Calculated properties

amorphous InGaZnO4 of low density (5.53 g/cm³), In atom (with a share of the trapped electrons; neighbours O at 2.09, 2.23, 2.38 and 2.40 Å; nearest metal Zn at 2.65 Å; 1.89 Å from the defect) at an O vacancy (charge 0; the missing O was bonded to 1 In, 1 Ga and 2 Zn; nearest metals In at 1.9 Å, Zn at 2.0 Å, Zn at 2.2 Å, Ga at 2.3 Å and Zn at 3.6 Å) by LAK ΔSCF on r²SCAN geometries (remark: not checked against measurements; a learned potential made the glass) → E<sub>B</sub>(In 3d) − ⟨E<sub>B</sub>(In 3d, defect-free film)⟩ -0.56 eV